ZrNb2ReS8 (space group P3m1) ((0001)-plane biaxial strain: +0.8%) was studied in HSE06+D3(BJ), where its density of states within about 0.4 eV of the Fermi level equals 0.304 states/eV per atom, its spin polarisation near the Fermi level equals -33.55 %, its largest spin moment on one atom equals 0.531 μB, its energy relative to the unstrained cell equals 1.911 meV/atom and its mean in-plane stress, positive in tension equals 2.054 GPa.
Within revTPSS, TaNi2 (space group Fd-3m) is found to have a density of states within about 0.4 eV of the Fermi level of 1.229 states/eV per atom.
Ag2Au4In (space group Cm) was studied in HSE06, where its density of states within about 0.4 eV of the Fermi level equals 0.241 states/eV per atom and its highest zone-centre vibration of the computed cell equals 136.6 cm⁻¹.
NbHf5C6 (space group P-3m1) was studied in PBEsol, where its density of states within about 0.4 eV of the Fermi level equals 0.211 states/eV per atom, its shear modulus (Hill average) equals 198.0 GPa, its Young's modulus (Hill average) equals 473.9 GPa, its elastic constant C11 equals 519.3 GPa, its elastic constant C12 equals 123.2 GPa and its elastic constant C13 equals 140.2 GPa.
HfWO4 (space group I41md) was studied in r2SCAN, where its density of states within about 0.4 eV of the Fermi level equals 0.356 states/eV per atom.
Within r2SCAN, rock-salt InSe (space group Fm-3m) is found to have a density of states within about 0.4 eV of the Fermi level of 0.448 states/eV per atom.
Within r2SCAN, Ba10CaLa (space group I4/mmm) ((100)-plane biaxial strain: -2%) is found to have a density of states within about 0.4 eV of the Fermi level of 1.417 states/eV per atom, an energy relative to the unstrained cell of 3.390 meV/atom and a mean in-plane stress, positive in tension of -0.475 GPa.
Within r2SCAN, Nb3MoV8 (space group P-4m2) is found to have a density of states within about 0.4 eV of the Fermi level of 1.144 states/eV per atom, a highest zone-centre vibration of the computed cell of 370.8 cm⁻¹ and an energy of mixing from NbV2 and MoV2 in the Fd-3m structure of -17.60 meV/atom.
BaZn (space group Cmcm) was studied in HSE06, where its density of states within about 0.4 eV of the Fermi level equals 0.757 states/eV per atom.
Within r²SCAN-L, Ca3NbSn2O9 (space group P-3m1) is found to have a density of states within about 0.4 eV of the Fermi level of 0.395 states/eV per atom.
Within PBEsol, Al5B2P2Sb5 (space group R3m) (lattice parameters set to Al5B2P2As5 values) is found to have a density of states within about 0.4 eV of the Fermi level of 0.159 states/eV per atom.
Within r²SCAN+SOC, AgAu2Cu9 (space group P-3m1) is found to have a density of states within about 0.4 eV of the Fermi level of 0.259 states/eV per atom.
Within LDA, lanthanum trialuminide (space group R-3m) is found to have a density of states within about 0.4 eV of the Fermi level of 0.534 states/eV per atom.
ordered Ba0.25Sr0.75NiSi (space group I4mm) (at 4 gigapascals) was studied in r²SCAN+SOC, where its density of states within about 0.4 eV of the Fermi level equals 0.660 states/eV per atom.
SrCu2O3 (space group Pmmn) was studied in v2-sregTM, where its density of states within about 0.4 eV of the Fermi level equals 0.299 states/eV per atom.
magnetite (ferroferric oxide) (at 15 gigapascals) was studied in PBEsol, where its density of states within about 0.4 eV of the Fermi level equals 0.818 states/eV per atom and its spin polarisation near the Fermi level equals -89.91 %.
Y2Ag2Te (space group Amm2) was studied in AM05, where its density of states within about 0.4 eV of the Fermi level equals 0.864 states/eV per atom.
AlB2-type manganese diboride (space group P6/mmm) was studied in PBEsol+SOC, where its density of states within about 0.4 eV of the Fermi level equals 0.268 states/eV per atom, its largest spin moment on one atom equals 2.378 μB and its largest orbital moment on one atom, in size equals 0.003 μB. In experiments on it, the ordered moment is 2.6 μB (for Mn, 77 K).
Nb3Au (space group Pm-3n) was studied in MS-PBEl, where its density of states within about 0.4 eV of the Fermi level equals 1.147 states/eV per atom.
HfCuGa (space group P-6m2) (lattice parameters set to HfAuGa values) was studied in r²SCAN+SOC (remark: doubtful: it relaxed to a cell whose proportions differ from the given one's by over 8%), where its density of states within about 0.4 eV of the Fermi level equals 0.362 states/eV per atom.
ScIrCoIn (space group I-4m2) was studied in r²SCAN+rVV10, where its density of states within about 0.4 eV of the Fermi level equals 0.402 states/eV per atom.
Within SOGGA, Cu3In3SeS5 (space group P31m) is found to have a density of states within about 0.4 eV of the Fermi level of 0.138 states/eV per atom.
Within rVV10, ordered SnMoS0.5Se3.5 (space group P3m1) (lattice parameters set to Ti2Mo2SSe7 values) is found to have a density of states within about 0.4 eV of the Fermi level of 0.432 states/eV per atom.
Within r²SCAN+D3(BJ)+SOC, ordered Ta0.5Nb0.5W5 (space group P-1) is found to have a density of states within about 0.4 eV of the Fermi level of 0.350 states/eV per atom.